Simulation summary

[r2SCAN] rock-salt HfN [Fm-3m], (001) surface, 11.3 Å film: surface energy = 1.62 J/m2
[r²SCAN+D3(BJ)] WNbSe3Te [P3m1]: density of states within about 0.4 eV of the Fermi level = 0.459 states/eV per atom
[PBE+D3(BJ)] SnTiS4 [P2/m]: lattice constant a = 5.569 Å, lattice constant b = 3.522 Å, lattice constant c = 6.239 Å
[PET-OMAD-S (machine-learned potential)] WMo2Si6 [C222], P substituting for Si (next to 4 Mo, 5 Si and 1 W), 1 in 24: substitution energy = 0.54 eV
[rSCAN] AlScSe3 [P3m1]: hole mass (harmonic mean over directions) = 0.502 m_e
[LDA] nickel, (111)-oriented film, around 14 angstroms thick, outermost nickel swapped out for iron: work function = 5.65 eV
[r²SCAN+D3(BJ)] Bi2Te3-type diindium tritelluride [R-3m], free-standing 2D crystal, 3 layers thick: work function = 5.41 eV
[PBEsol] 6R-CaSi2 [R-3m], neutral Si interstitial, 24-atom cell: density of states within about 0.4 eV of the Fermi level = 0.261 states/eV per atom